Computed values

At the r2SCAN+rVV10 level, SrUBr$_{6}$ (C2/c, #15) shows a volume of 38 Å3/atom.